DFT results

r2SCAN meta-GGA gives cubic LiPd2Pb (Fm-3m) a D(E_F) of 0.40 per eV per atom.
r2SCAN meta-GGA gives Mg(NO3)3 (Cc) a D(E_F) of 0.45 per eV per atom.
r2SCAN meta-GGA gives orthorhombic Sr2AuGa5 (Cmcm) a D(E_F) of 0.36 per eV per atom.
r2SCAN meta-GGA gives tetragonal NdCuSb2 (P4/nmm) a D(E_F) of 0.32 per eV per atom.
r2SCAN meta-GGA predicts that orthorhombic CaLa2Cu4Si4 (Immm) has a D(E_F) of 0.40 per eV per atom.
r2SCAN meta-GGA predicts that tetragonal W2Ga5 (P4/mbm) has a D(E_F) of 0.40 per eV per atom.
r2SCAN meta-GGA gives orthorhombic Ag5Se2S (Imm2) a D(E_F) of 0.49 per eV per atom.
r2SCAN meta-GGA gives tetragonal ZrCuSi2 (I4/mmm) a D(E_F) of 0.29 per eV per atom.
r2SCAN meta-GGA gives tetragonal La9In2Sn (P4/mmm) a D(E_F) of 1.12 per eV per atom.
r2SCAN meta-GGA gives orthorhombic HfRh2Sn2 (Pmmn) a D(E_F) of 0.41 per eV per atom.
r2SCAN meta-GGA gives Tb4Ni13C4 (Cmmm) a D(E_F) of 0.47 per eV per atom.
r2SCAN meta-GGA predicts that monoclinic La6Co3Cu (P2_1/m) has a D(E_F) of 0.62 per eV per atom.